{"compound": "SrAu₂ZnSn", "space_group": "I4̄m2, #119", "system": "(100) facet, 4.4 Å thick film", "method": "HSE06", "electronic DOS in a window of about ±0.2 eV centered on the Fermi energy [states/eV per atom]": 0.602}
{"compound": "MnFe₂Ni", "space_group": "P3m1, #156", "system": "(112̄0) facet, 4.9 Å thick film", "method": "LDA", "electronic DOS in a window of about ±0.2 eV centered on the Fermi energy [states/eV per atom]": 1.136, "spin polarisation in the vicinity of the Fermi level [%]": -53.32, "maximum site-projected spin moment [Bohr magnetons]": 4.167}